Computed values

r²SCAN ΔSCF gives O on N's site in h-BN (P63/mmc) (at the measured lattice, charge +1, atom: B with 2 N at 1.41 Å and 1 O at 1.49 Å, 1.5 Å from the defect) (remark: such values missed their lab check, which had only other elements) a B 1s core-level shift (CLS) referenced to the ideal bulk crystal of 2.54 eV, a B 1s BE shift due to initial-state effects, relative to the perfect lattice of 2.50 eV and a final-state contribution to the B 1s core-level shift relative to the perfect crystal of 0.04 eV.
r²SCAN ΔSCF gives B on Si's site next to interstitial C in 4H-SiC (P63mc) (4H polytype, charge +1, on the Si site with 4 C at 1.88 to 1.89 Å, atom: B with 3 C at 1.46 to 1.57 Å, part of the defect) (remark: such values missed their lab check, which had only other elements) a B 1s XPS chemical shift vs. B on the Si site (q = -1) of 0.75 eV, a B 1s BE shift due to initial-state effects, relative to the B-on-Si defect at q = -1 of 0.45 eV and a final-state relaxation contribution to the B 1s BE shift (reference: B on the Si sublattice at charge -1) of 0.30 eV.